Relaxed structures from a DFT study of a Si vacancy near the interface of Si3N4 on Si(111)

They can include metastable forms and reference structures, such as a clean host or a free molecule. Learned potentials proposed many of the starting structures, and made any amorphous part.

A periodic cell (H25N83Si171, charge +1, net moment 1 μB), relaxed in HSE06:
279
Lattice="11.5491 0 0 0 13.3358 0 -0.9832 0.6514 26.3475" pbc="T T T"
Si 7.44 6.506 0.448
Si 1.611 3.397 0.477
Si 11.148 6.688 0.461
Si 3.618 6.927 0.556
Si 11.226 0.318 0.717
Si 5.282 3.604 0.695
Si 1.784 10.183 0.658
Si 5.69 10.208 0.706
Si 3.489 0.192 0.765
Si 9.321 10.238 0.925
Si 9.353 3.389 0.983
Si 7.491 0.188 1.139
Si 1.649 5.695 1.169
Si 11.316 9.002 1.259
Si 7.475 8.853 1.385
Si 3.686 9.102 1.448
Si 5.446 5.766 1.516
Si 1.571 12.4 1.485
Si 5.465 12.406 1.529
Si 3.48 2.393 1.55
Si 7.265 2.483 1.587
Si 9.332 5.669 1.585
Si 11.33 2.416 1.705
Si 9.435 12.426 1.791
Si 1.678 5.706 3.646
Si 11.323 9.025 3.717
Si 7.444 8.993 3.788
Si 3.633 9.063 3.808
Si 3.537 2.404 3.889
Si 7.378 2.432 3.923
Si 9.354 5.732 3.923
Si 5.509 5.761 3.876
Si 1.619 12.409 3.856
Si 5.473 12.413 3.863
Si 11.296 2.399 4.013
Si 9.42 12.402 4.071
Si 1.692 7.913 4.532
Si 3.564 4.628 4.62
Si 11.329 4.652 4.627
Si 9.394 7.97 4.623
Si 3.56 11.282 4.599
Si 7.41 11.264 4.586
Si 1.655 1.271 4.734
Si 5.463 1.294 4.652
Si 9.319 1.317 4.729
Si 7.415 4.64 4.69
Si 5.519 7.965 4.672
Si 11.323 11.221 4.683
Si 1.694 7.918 6.93
Si 3.572 11.288 6.943
Si 5.475 1.289 6.984
Si -0.235 4.641 6.987
Si 3.584 4.6 7.011
Si 7.436 4.63 7.028
Si 5.508 7.965 7.026
Si 9.369 7.97 6.992
Si -0.249 11.287 7.024
Si 7.39 11.297 6.962
Si 1.652 1.285 7.08
Si 9.313 1.299 7.075
Si 1.676 10.154 7.712
Si 9.327 10.214 7.722
Si -0.293 0.196 7.835
Si 5.534 3.489 7.815
Si 9.375 3.531 7.792
Si 3.606 6.801 7.802
Si 7.431 6.85 7.781
Si -0.242 6.852 7.757
Si 5.479 10.2 7.789
Si 3.583 13.483 7.784
Si 7.357 13.525 7.832
Si 1.65 3.52 7.852
Si 1.683 10.164 10.034
Si 9.269 10.318 10.047
Si 9.429 3.566 10.127
Si 7.416 6.838 10.13
Si -0.231 6.896 10.105
Si 3.537 13.465 10.12
Si 7.179 0.427 10.196
Si 5.719 3.236 10.164
Si 1.649 3.542 10.235
Si 3.682 6.7 10.171
Si 5.474 10.216 10.15
Si -0.32 13.569 10.208
Si -0.306 9.171 10.709
Si 3.645 2.347 10.832
Si 9.372 5.78 10.849
Si 3.571 8.979 10.822
Si 7.42 9.091 10.828
Si 1.626 12.382 10.877
Si 9.202 12.581 10.889
Si 1.683 5.779 11.013
Si -0.298 2.452 11.12
Si 5.654 5.544 11.078
Si 5.404 12.415 11.089
Si -0.278 9.122 12.996
Si 3.615 2.34 13.142
Si 3.441 9.036 13.13
Si 7.39 9.094 13.144
Si 9.413 5.855 13.174
Si 9.314 12.402 13.217
Si 1.64 12.468 13.214
Si 1.765 5.803 13.403
Si 5.537 5.762 13.532
Si 5.339 12.269 13.522
Si -0.35 2.589 13.565
Si 9.372 8.096 13.877
Si -0.233 11.286 13.9
Si 1.635 1.386 14.031
Si 5.416 8.13 13.983
Si 7.408 11.255 14.015
H 7.414 3.369 14.093
Si 3.625 4.455 14.111
Si 1.509 8.059 14.076
Si -0.252 5.036 14.242
Si 3.341 11.101 14.159
Si 9.554 1.041 14.449
Si 5.194 1.081 14.453
Si 7.63 5.033 14.459
Si 7.362 1.97 14.914
H 7.578 11.053 15.486
N 9.679 8.229 15.595
N 5.385 8.711 15.609
N 0.154 11.2 15.63
N 1.885 1.481 15.745
N 3.522 3.846 15.706
N 1.035 8.422 15.796
N 2.999 10.446 15.806
N -0.542 5.873 15.851
N 9.943 13.529 15.93
H 9.35 9.102 15.993
N 8.096 4.911 16.1
N 4.657 1.126 16.164
H 6.16 8.394 16.185
Si -0.426 7.627 16.325
Si 1.337 10.093 16.323
H 1.497 0.764 16.361
Si 3.284 2.223 16.356
N 7.072 2.307 16.585
H -0.358 3.134 16.614
Si 4.311 9.586 16.626
Si 9.746 5.024 16.703
Si -0.529 12.345 16.713
N 10.234 3.375 16.843
Si 7.084 3.948 17.25
Si 8.826 13.302 17.237
Si 4.004 4.383 17.29
N 7.082 13.043 17.251
Si 5.941 1.177 17.353
N 5.612 4.601 17.501
H 3.247 7.64 17.51
H 8.215 7.825 17.545
H 3.538 12.466 17.602
H 1.993 5.452 17.681
N 5.239 10.585 17.667
N 9.712 11.87 17.712
N 3.676 8.518 17.79
N 0.69 13.041 17.752
N 3.228 2.883 17.919
N 2.938 5.542 18.035
N 10.848 8.159 18.05
N 0.998 10.4 18.022
Si 6.63 11.521 18.028
H 0.348 0.545 18.209
N 9.618 5.793 18.229
Si 9.639 2.704 18.296
N 9.376 1.035 18.441
Si 9.299 7.424 18.436
N 7.856 10.364 18.533
N 3.241 12.153 18.519
N 8.141 3.576 18.613
Si 1.584 11.921 18.729
N 5.163 1.47 19.009
H 10.088 5.353 19.01
Si 0.098 9.339 19.049
H 0.145 3.51 19.155
Si 4.478 11.164 19.18
Si 9.251 11.192 19.176
Si 4.448 8.388 19.3
N -0.609 2.897 19.431
N 6.138 8.112 19.368
H 7.329 1.062 19.534
Si 3.772 2.57 19.468
N 5.905 12.092 19.461
Si 3.084 5.587 19.747
Si 7.346 9.256 19.679
H 1.673 1.706 19.929
Si 8.682 0.659 19.958
N 8.483 7.785 20.007
N 10.353 10.136 20.024
N 3.715 7.133 20.145
Si 7.785 4.168 20.161
Si 5.6 13.603 20.161
N 4.071 4.173 20.27
N 6.613 5.415 20.278
N 4.148 9.822 20.263
N 8.601 12.321 20.329
N 1.199 9.004 20.354
N 2.462 1.982 20.504
N 1.536 6.113 20.533
Si 6.836 7.014 20.473
N 1.519 11.959 20.453
Si 2.213 7.691 20.833
H 9.074 7.898 20.837
N 9.279 4.52 20.917
Si 10.373 3.157 21.014
N 9.166 1.82 21.148
N 6.772 3.24 21.223
Si 5.513 4.421 21.223
N 7.211 9.934 21.215
N 4.387 12.958 21.25
Si 1.375 10.482 21.384
N 6.581 0.659 21.563
Si 2.785 12.51 21.618
Si 7.752 11.539 21.726
N 0.335 3.918 21.773
Si 10.225 10.091 21.8
Si 0.669 5.576 21.899
Si 7.612 1.969 21.973
Si 3.781 9.648 22.032
N 6.537 7.352 22.142
Si 2.091 1.958 22.213
N 2.759 10.936 22.338
N 2.732 8.266 22.376
Si 9.432 5.04 22.509
N -0.836 6.206 22.515
Si 6.613 8.973 22.546
N 0.161 10.429 22.528
N 9.133 11.16 22.609
Si 5.499 13.14 22.563
N 9.616 8.692 22.761
N 2.443 13.676 22.767
N 5.201 4.987 22.868
N 6.539 11.892 23
H 2.606 5.481 23.107
N 5.091 9.549 23.061
N 0.613 1.925 23.18
N 3.345 2.694 23.251
N 8.068 5.513 23.315
N 1.689 5.887 23.277
N 9.953 3.601 23.37
Si 6.469 6.111 23.389
Si 0.104 3.527 23.475
N 7.816 1.909 23.666
Si 10.49 7.47 23.653
Si 1.978 7.543 23.772
Si 8.912 9.915 23.797
Si 3.31 1.079 24.029
Si 4.406 3.854 24.002
N 4.974 13.908 24.005
N 0.43 8.202 24.134
N 7.293 9.534 24.078
Si 5.953 10.655 24.066
Si 0.195 9.937 24.186
Si 6.365 1.528 24.558
Si 9.134 2.672 24.576
Si 0.596 1.72 24.89
N 5.609 2.984 24.877
N 10.176 10.154 24.916
Si 8.367 5.705 24.997
H 3.902 7.994 24.957
H 2.024 11.193 24.969
N 0.63 3.498 25.147
N 6.746 6.453 25.149
N 9.691 6.874 25.129
H 6.292 3.658 25.22
N 2.97 7.653 25.164
H 4.955 12.252 25.211
N 10.361 1.477 25.341
H 3.393 5.58 25.31
N 1.133 10.825 25.273
H 10.137 11.082 25.318
N 2.166 1.001 25.377
N 3.888 4.7 25.385
N 5.067 11.251 25.372
N 8.559 4.041 25.583
H 7.667 13.318 25.601
H 8.148 11.271 25.833
N 7.077 0.762 25.858

A periodic cell (H25N83Si171), relaxed in HSE06:
279
Lattice="11.5491 0 0 0 13.3358 0 -0.9832 0.6514 26.3475" pbc="T T T"
Si 1.609 3.394 0.481
Si 7.437 6.506 0.45
Si 11.145 6.688 0.465
Si 3.616 6.925 0.557
Si 11.226 0.317 0.723
Si 5.28 3.602 0.697
Si 1.781 10.182 0.658
Si 5.688 10.207 0.704
Si 3.488 0.189 0.765
Si 9.319 10.237 0.929
Si 9.347 3.389 0.992
Si 7.489 0.187 1.141
Si 1.646 5.693 1.174
Si 11.314 9 1.266
Si 7.473 8.852 1.389
Si 5.444 5.765 1.519
Si 3.684 9.1 1.451
Si 1.57 12.398 1.49
Si 5.463 12.402 1.531
Si 3.477 2.39 1.554
Si 7.261 2.481 1.594
Si 9.328 5.669 1.592
Si 11.325 2.415 1.711
Si 9.432 12.425 1.797
Si 1.675 5.702 3.65
Si 11.32 9.021 3.724
Si 7.441 8.989 3.792
Si 3.631 9.057 3.812
Si 3.531 2.399 3.892
Si 7.372 2.427 3.93
Si 9.349 5.728 3.931
Si 5.508 5.756 3.881
Si 1.615 12.403 3.862
Si 5.468 12.404 3.864
Si 11.289 2.394 4.021
Si 9.415 12.398 4.078
Si 1.69 7.909 4.539
Si 3.562 4.624 4.623
Si 11.325 4.649 4.633
Si 9.391 7.966 4.633
Si 3.555 11.275 4.606
Si 7.406 11.258 4.593
Si 1.649 1.267 4.741
Si 5.455 1.285 4.651
Si 9.312 1.313 4.743
Si 7.411 4.633 4.704
Si 5.518 7.96 4.68
Si 11.319 11.216 4.693
Si 1.695 7.911 6.938
Si 5.464 1.277 6.979
Si -0.234 4.64 6.991
Si 3.586 4.594 7.011
Si 7.436 4.619 7.045
Si 5.509 7.956 7.035
Si 9.367 7.964 7.003
Si -0.255 11.279 7.035
Si 3.567 11.278 6.951
Si 7.383 11.29 6.968
Si 1.645 1.28 7.086
Si 9.304 1.295 7.091
Si 1.671 10.144 7.723
Si 9.319 10.208 7.736
Si 5.528 3.47 7.817
Si 9.388 3.53 7.803
Si 3.607 6.793 7.812
Si 7.432 6.84 7.798
Si -0.241 6.85 7.77
Si 5.475 10.191 7.8
Si 3.573 13.474 7.79
Si 7.341 13.516 7.838
Si 11.249 13.525 7.845
Si 1.653 3.519 7.854
Si 1.681 10.15 10.048
Si 9.509 3.603 10.15
Si 7.427 6.808 10.147
Si -0.217 6.913 10.12
Si 9.251 10.324 10.062
Si 3.511 13.447 10.126
Si 7.104 0.438 10.199
Si 5.681 3.161 10.162
Si 1.664 3.547 10.236
Si 3.703 6.678 10.181
Si 5.468 10.199 10.162
Si -0.34 13.568 10.217
H 8.278 2.968 10.698
Si -0.316 9.18 10.723
Si 3.612 2.327 10.839
Si 3.572 8.959 10.833
Si 7.412 9.07 10.844
Si 9.411 5.808 10.889
Si 1.602 12.366 10.881
Si 9.162 12.601 10.895
Si 1.695 5.784 11.023
Si -0.244 2.453 11.132
Si 5.666 5.495 11.094
Si 5.375 12.394 11.1
Si -0.317 9.095 13.011
Si 3.606 2.336 13.147
Si 3.456 9.025 13.143
Si 9.332 5.767 13.219
Si 7.378 9.08 13.162
Si 9.3 12.426 13.225
Si 1.631 12.451 13.217
Si 1.764 5.801 13.413
Si 5.601 5.691 13.545
Si 5.348 12.31 13.536
Si -0.344 2.576 13.576
Si 9.337 8.026 13.888
Si -0.254 11.276 13.894
Si 1.636 1.374 14.032
Si 5.418 8.072 13.987
Si 7.402 11.255 14.008
Si 3.636 4.462 14.099
Si 1.502 8.063 14.07
Si -0.263 5.034 14.229
Si 3.355 11.105 14.155
Si 9.494 1.086 14.443
Si 5.263 1.16 14.432
Si 7.612 4.654 14.453
Si 7.374 2.249 14.846
H 7.57 11.062 15.482
N 9.669 8.219 15.599
N 5.368 8.664 15.616
N 0.145 11.207 15.626
N 1.904 1.47 15.743
N 3.53 3.852 15.701
N -0.542 5.873 15.845
N 1.027 8.427 15.793
N 2.999 10.443 15.802
N 9.922 13.545 15.913
H 9.351 9.106 15.975
N 4.687 1.152 16.14
N 8.082 4.935 16.13
H 6.117 8.313 16.206
Si 3.302 2.224 16.342
Si -0.432 7.62 16.318
Si 1.33 10.097 16.315
H 1.507 0.769 16.37
N 7.096 2.327 16.599
H -0.349 3.158 16.623
Si 4.31 9.575 16.618
Si 9.721 5.034 16.686
Si -0.544 12.364 16.695
N 10.238 3.388 16.838
Si 8.814 13.321 17.223
Si 5.969 1.198 17.325
Si 7.088 3.962 17.265
Si 4.008 4.383 17.288
N 7.08 13.045 17.258
N 5.608 4.602 17.54
H 3.244 7.64 17.512
H 8.199 7.801 17.547
H 3.536 12.474 17.599
H 1.989 5.446 17.68
N 5.238 10.581 17.66
N 9.704 11.884 17.702
N 0.68 13.044 17.744
N 3.67 8.519 17.793
N 3.226 2.88 17.912
N 2.932 5.537 18.037
N 0.999 10.4 18.019
Si 6.627 11.527 18.021
N 10.844 8.161 18.052
H 0.341 0.547 18.204
N 9.637 5.793 18.23
Si 9.634 2.716 18.285
N 9.38 1.044 18.436
Si 9.296 7.419 18.429
N 7.854 10.369 18.53
N 3.236 12.155 18.513
N 8.145 3.579 18.634
Si 1.577 11.925 18.717
H 10.265 5.42 18.93
N 5.168 1.472 19.004
Si 0.094 9.343 19.042
H 0.154 3.507 19.14
Si 4.474 11.162 19.167
Si 9.249 11.202 19.164
Si 4.445 8.388 19.3
N -0.604 2.903 19.421
N 6.135 8.116 19.373
H 7.332 1.073 19.537
Si 3.781 2.568 19.456
N 5.9 12.087 19.462
Si 3.084 5.584 19.746
Si 7.346 9.26 19.674
Si 8.687 0.667 19.949
H 1.665 1.742 19.923
N 8.48 7.79 20.005
N 10.351 10.147 20.02
N 3.711 7.134 20.147
Si 7.792 4.174 20.169
Si 5.602 13.605 20.151
N 4.07 4.173 20.276
N 6.618 5.42 20.291
N 4.143 9.823 20.259
N 8.601 12.328 20.324
N 1.193 9.007 20.354
N 1.517 11.963 20.447
N 2.464 1.982 20.502
N 1.531 6.114 20.535
Si 6.839 7.019 20.474
Si 2.208 7.694 20.83
H 9.075 7.903 20.832
N 9.281 4.519 20.934
Si 10.376 3.163 20.997
N 9.174 1.821 21.15
N 6.775 3.244 21.234
Si 5.514 4.422 21.223
N 7.21 9.939 21.213
N 4.386 12.97 21.248
Si 1.372 10.488 21.377
N 6.585 0.66 21.561
Si 2.785 12.515 21.609
Si 7.749 11.547 21.717
N 0.331 3.918 21.779
Si 10.223 10.099 21.793
Si 0.667 5.577 21.902
Si 7.617 1.97 21.971
Si 3.778 9.653 22.025
N 6.539 7.357 22.145
Si 2.092 1.959 22.209
N 2.756 10.941 22.333
N 2.729 8.27 22.375
Si 9.434 5.037 22.52
N -0.836 6.207 22.523
Si 6.611 8.979 22.542
N 0.159 10.436 22.525
N 9.129 11.166 22.605
Si 5.499 13.146 22.557
N 9.616 8.698 22.761
N 2.442 13.677 22.766
N 5.199 4.99 22.872
N 6.536 11.895 22.997
H 2.608 5.488 23.104
N 5.087 9.553 23.057
N 0.615 1.925 23.183
N 3.344 2.695 23.253
N 8.067 5.515 23.321
N 1.69 5.889 23.279
N 9.956 3.613 23.399
Si 6.469 6.114 23.389
Si 0.103 3.526 23.479
N 7.82 1.909 23.668
Si 10.487 7.475 23.654
Si 1.976 7.547 23.77
Si 8.909 9.922 23.792
Si 3.31 1.079 24.027
Si 4.406 3.855 24.002
N 4.975 13.91 24.004
N 0.428 8.207 24.135
N 7.29 9.539 24.076
Si 5.95 10.66 24.061
Si 0.191 9.941 24.181
Si 6.366 1.529 24.557
Si 9.132 2.675 24.585
Si 0.598 1.719 24.892
N 5.61 2.985 24.878
N 10.172 10.159 24.913
Si 8.363 5.706 25.002
H 3.899 7.998 24.959
H 2.017 11.2 24.968
N 9.689 6.877 25.133
N 0.636 3.495 25.152
H 6.293 3.658 25.221
N 6.744 6.455 25.152
N 2.967 7.654 25.165
H 4.954 12.254 25.211
N 10.361 1.478 25.348
H 3.389 5.576 25.313
N 1.128 10.828 25.273
H 10.135 11.084 25.321
N 2.167 0.996 25.378
N 3.887 4.698 25.388
N 5.066 11.252 25.371
N 8.549 4.042 25.593
H 7.668 13.322 25.603
H 8.146 11.271 25.838
N 7.075 0.764 25.86

A periodic cell (H25N83Si171, charge -1, net moment 1 μB), relaxed in HSE06:
279
Lattice="11.5491 0 0 0 13.3358 0 -0.9832 0.6514 26.3475" pbc="T T T"
Si 1.609 3.393 0.488
Si 7.433 6.508 0.451
Si 11.142 6.689 0.465
Si 3.613 6.925 0.56
Si 11.227 0.316 0.726
Si 5.279 3.602 0.703
Si 1.779 10.183 0.661
Si 5.688 10.209 0.708
Si 3.491 0.191 0.77
Si 9.318 10.237 0.93
Si 9.346 3.389 0.995
Si 7.489 0.188 1.144
Si 1.641 5.694 1.175
Si 11.313 9 1.277
Si 7.472 8.851 1.39
Si 5.442 5.766 1.523
Si 3.683 9.101 1.454
Si 1.572 12.399 1.494
Si 5.465 12.405 1.543
Si 3.479 2.389 1.566
Si 7.26 2.481 1.604
Si 9.324 5.669 1.592
Si 11.325 2.414 1.717
Si 9.432 12.425 1.8
Si 1.667 5.705 3.649
Si 11.317 9.023 3.729
Si 7.44 8.986 3.792
Si 3.63 9.061 3.816
Si 3.54 2.398 3.909
Si 7.372 2.427 3.942
Si 9.345 5.724 3.933
Si 5.502 5.756 3.884
Si 1.619 12.405 3.868
Si 5.474 12.413 3.881
Si 11.291 2.39 4.027
Si 9.414 12.398 4.08
Si 1.687 7.912 4.542
Si 3.55 4.631 4.623
Si 11.321 4.646 4.637
Si 9.388 7.961 4.633
Si 3.56 11.279 4.615
Si 7.408 11.25 4.598
Si 5.464 1.291 4.697
Si 7.405 4.635 4.712
Si 5.516 7.96 4.683
Si 11.319 11.22 4.696
Si 1.654 1.267 4.75
Si 9.313 1.311 4.755
Si 1.689 7.917 6.941
Si 5.491 1.292 7.038
Si -0.244 4.63 6.995
Si 3.579 4.601 7.005
Si 5.504 7.959 7.038
Si 9.365 7.959 7.002
Si -0.255 11.282 7.037
Si 3.574 11.284 6.961
Si 7.391 11.296 6.971
Si 1.654 1.278 7.097
Si 9.298 1.286 7.105
Si 7.417 4.619 7.054
Si 1.672 10.153 7.724
Si 9.324 10.198 7.732
Si 9.372 3.527 7.806
Si -0.245 6.842 7.767
Si 3.596 6.801 7.81
Si 7.427 6.842 7.798
Si 5.482 10.192 7.804
Si 3.589 13.481 7.804
Si 1.649 3.518 7.858
Si 5.501 3.504 7.859
Si 7.36 13.492 7.895
Si 11.254 13.528 7.851
Si 1.677 10.186 10.05
Si 7.403 6.821 10.15
Si -0.218 6.876 10.121
Si 9.299 10.26 10.062
Si 3.575 13.467 10.14
Si 5.671 3.325 10.208
Si 1.653 3.514 10.244
Si 9.467 3.59 10.155
Si 3.656 6.735 10.183
Si 5.463 10.192 10.169
Si -0.329 13.555 10.226
Si 7.241 0.371 10.264
H 8.217 2.961 10.668
Si -0.287 9.135 10.714
Si 3.637 2.367 10.821
Si 3.543 8.991 10.824
Si 7.418 9.069 10.833
Si 9.383 5.8 10.877
Si 1.637 12.404 10.873
Si 9.213 12.491 10.88
Si 1.684 5.755 11.012
Si -0.277 2.451 11.119
Si 5.583 5.589 11.077
Si 5.441 12.378 11.082
Si -0.315 9.085 13.004
Si 3.604 2.338 13.131
Si 3.452 9.03 13.136
Si 9.326 5.763 13.209
Si 7.376 9.075 13.152
Si 1.634 12.45 13.213
Si 9.312 12.398 13.214
Si 1.759 5.795 13.403
Si 5.584 5.707 13.534
Si 5.357 12.304 13.521
Si -0.35 2.568 13.562
Si 9.335 8.021 13.88
Si -0.249 11.268 13.889
Si 1.636 1.375 14.021
Si 5.413 8.074 13.983
Si 7.407 11.245 14.011
Si 3.633 4.461 14.093
Si 1.503 8.057 14.064
Si -0.269 5.026 14.216
Si 3.36 11.108 14.151
Si 9.491 1.072 14.422
Si 5.259 1.156 14.416
Si 7.599 4.655 14.437
Si 7.369 2.244 14.831
H 7.574 11.045 15.486
N 9.667 8.217 15.596
N 5.368 8.676 15.612
N 0.147 11.2 15.626
N 1.898 1.479 15.737
N 3.53 3.856 15.701
N -0.547 5.872 15.838
N 1.029 8.422 15.794
N 2.999 10.446 15.805
N 9.92 13.543 15.906
H 9.36 9.113 15.96
N 4.684 1.151 16.134
N 8.071 4.935 16.121
H 6.122 8.329 16.197
Si 3.3 2.226 16.334
Si -0.433 7.617 16.308
Si 1.332 10.093 16.31
H 1.506 0.772 16.359
N 7.099 2.324 16.592
H -0.361 3.156 16.6
Si 4.309 9.579 16.613
Si 9.711 5.037 16.672
Si -0.546 12.362 16.684
N 10.233 3.394 16.837
Si 8.813 13.322 17.215
Si 5.968 1.198 17.312
Si 7.086 3.958 17.256
Si 4.008 4.381 17.285
N 7.079 13.046 17.257
N 5.607 4.594 17.548
H 3.244 7.642 17.508
H 8.191 7.812 17.544
H 3.535 12.473 17.598
H 1.99 5.449 17.675
N 5.237 10.581 17.663
N 9.704 11.886 17.7
N 0.679 13.039 17.74
N 3.672 8.519 17.791
N 3.223 2.878 17.91
N 2.931 5.535 18.037
N 10.842 8.16 18.05
N 1.002 10.396 18.019
Si 6.626 11.528 18.018
H 0.345 0.547 18.194
N 9.625 5.797 18.219
Si 9.633 2.718 18.279
N 9.379 1.045 18.432
Si 9.291 7.424 18.419
N 7.854 10.37 18.53
N 3.235 12.156 18.514
N 8.143 3.579 18.631
Si 1.576 11.923 18.713
H 10.271 5.431 18.907
N 5.167 1.472 19.001
Si 0.093 9.341 19.038
H 0.151 3.509 19.135
Si 4.474 11.162 19.165
Si 9.249 11.204 19.159
Si 4.444 8.388 19.297
N -0.606 2.903 19.418
N 6.134 8.116 19.374
H 7.332 1.076 19.536
Si 3.781 2.567 19.451
N 5.9 12.086 19.462
Si 3.083 5.583 19.744
Si 7.346 9.26 19.672
Si 8.687 0.669 19.943
H 1.662 1.752 19.923
N 8.479 7.791 20.002
N 10.35 10.148 20.018
N 3.709 7.134 20.145
Si 5.6 13.606 20.147
Si 7.791 4.174 20.165
N 4.068 4.173 20.277
N 6.618 5.421 20.293
N 4.142 9.823 20.259
N 8.601 12.33 20.322
N 1.19 9.006 20.354
N 1.516 11.963 20.445
N 2.464 1.982 20.502
N 1.53 6.113 20.535
Si 6.84 7.02 20.473
Si 2.207 7.693 20.829
H 9.076 7.903 20.826
N 9.279 4.519 20.934
Si 10.374 3.163 20.993
N 9.175 1.821 21.148
N 6.775 3.244 21.233
Si 5.513 4.422 21.223
N 7.208 9.939 21.211
N 4.385 12.971 21.246
Si 1.37 10.488 21.375
N 6.584 0.66 21.559
Si 2.784 12.516 21.607
Si 7.747 11.549 21.713
N 0.329 3.918 21.779
Si 10.221 10.1 21.79
Si 0.665 5.577 21.901
Si 7.617 1.97 21.969
Si 3.776 9.653 22.024
N 6.539 7.358 22.145
Si 2.093 1.959 22.209
N 2.754 10.941 22.331
N 2.729 8.269 22.374
Si 9.433 5.035 22.521
N -0.838 6.207 22.523
Si 6.609 8.981 22.541
N 0.157 10.437 22.523
N 9.126 11.166 22.602
Si 5.498 13.147 22.555
N 9.615 8.699 22.758
N 2.443 13.676 22.766
N 5.198 4.991 22.871
N 6.534 11.895 22.994
H 2.605 5.485 23.105
N 5.085 9.555 23.056
N 0.617 1.926 23.185
N 3.345 2.695 23.253
N 8.066 5.513 23.322
N 1.687 5.89 23.278
N 9.955 3.614 23.401
Si 6.469 6.114 23.389
Si 0.102 3.525 23.482
N 7.821 1.908 23.666
Si 10.484 7.476 23.654
Si 1.974 7.547 23.77
Si 8.907 9.923 23.79
Si 3.31 1.079 24.028
Si 4.407 3.855 24.003
N 4.975 13.911 24.001
N 0.427 8.208 24.13
N 7.289 9.541 24.073
Si 5.948 10.661 24.061
Si 0.189 9.943 24.18
Si 6.367 1.529 24.556
Si 9.132 2.674 24.587
Si 0.599 1.72 24.896
N 5.611 2.985 24.875
N 10.17 10.157 24.908
Si 8.361 5.705 25.005
H 3.898 7.991 24.96
H 2.016 11.197 24.971
N 6.741 6.455 25.149
N 9.686 6.878 25.13
N 0.637 3.496 25.154
H 6.289 3.656 25.228
N 2.964 7.655 25.165
H 4.957 12.257 25.215
N 10.362 1.478 25.348
H 3.388 5.573 25.317
N 1.125 10.828 25.273
H 10.131 11.073 25.333
N 2.17 0.997 25.379
N 3.888 4.696 25.389
N 5.065 11.255 25.371
N 8.546 4.04 25.593
H 7.672 13.326 25.607
H 8.149 11.27 25.837
N 7.074 0.765 25.86
